DFT results

Sn adatom on free-standing 1L 1H-WS2 with one top-face S atom exchanged for O was studied in rev-vdW-DF2 on r2SCAN+rVV10 geometries (remark: the same calculation in r2SCAN+rVV10 missed its lab check), where its binding energy at the global-minimum site with respect to the free atom, positive if bound equals 1.10 eV, its ETS (through-sheet penetration, free atom = 0) equals 5.69 eV, its ΔE_min (ref. adatom on pristine sheet) equals -0.07 eV and its energy at the through-sheet saddle point with respect to an adatom on the defect-free sheet equals 6.72 eV.
Within PBE0-D3(BJ)//ωB97X-D3(BJ), the electron-impact fragmentation of SiOI2 gas into the cation SiOI⁺ and the atomic anion I⁻ (remark: not checked against measurements) is found to have a thermodynamic threshold energy at 0 K of 8.57 eV.
Within r2SCAN-D4//ωB97X-D3(BJ), the gas-phase ion-pair formation e⁻ + AuMe2 → AuMe⁺ + CH3⁻ + e⁻ (remark: not checked against measurements) is found to have a thermodynamic threshold energy at 0 K of 10.75 eV.
Within r2SCAN+rVV10//rev-vdW-DF2, CO2* → CO* + O* on the Si-terminated Mo5Si3(110) surface (remark: not checked against measurements) is found to have a ΔE_rxn (species adsorbed separately) of -1.47 eV.
Within r2SCAN+rVV10, the etch step (*O)3Si(CH3) + HCl(g) → (*O)3SiCl + CH4(g) (HCl replacing CH3) on α-cristobalite SiO2(101) with 4.9 Si-CH3 per nm² (A_cell = 1.63 nm²) (remark: charges from the smooth valence density) is found to have an AIM atomic charge of the reacting Si at the TS geometry of 3.16 e, an AIM atomic charge of the reacting C at the TS geometry of -0.53 e, an AIM atomic charge of the reacting Cl at the TS geometry of -0.70 e and an AIM atomic charge of the reacting H at the TS geometry of 0.11 e.
scission of surface-bound CH3CC into surface-bound CH3C and a carbon adatom on Rh(111) was studied in RPBE//rev-vdW-DF2 (remark: not checked against measurements), where its ΔE_rxn (species adsorbed separately) equals -0.54 eV.
Within transition-state theory on HSE06-D3(BJ)//r2SCAN+rVV10, the reaction HfCl4 → HfCl3* + Cl* at a full inhibitor layer of butanethiol (bound by BuSH + OH* → C4H9S* + H2O; 3.3 per nm²), less one molecule per cell, on amorphous HfO2 with 6.7 OH per nm² (1.19 nm² cell, gas at 10 Pa) (remark: not checked against measurements; one patch of a glass that a learned potential made; the product can fall back, so it assumes a further step that takes 1 s; with estimated vibrations) is found to have a log10 of the net rate per site in s⁻¹ at 150 °C, for this reaction in the absence of competing ones of -7.1, a log10 of the net rate per site in s⁻¹ at 250 °C, for this reaction in the absence of competing ones of -5.8 and a log10 of the net rate per site in s⁻¹ at 350 °C, for this reaction in the absence of competing ones of -4.9.
Within HSE06 on r2SCAN+rVV10 geometries, polar o-ZrO2 with 12.5% of the cations replaced by Ga and 3.12% of the O sites left vacant as compensation ((001) thin film under 0% biaxial strain, one quasirandom Zr28Ga4O62 supercell) (remark: not checked against measurements; the polar phase is strongly distorted) is found to have a calculated E_gap (counting any defect levels) of 5.40 eV.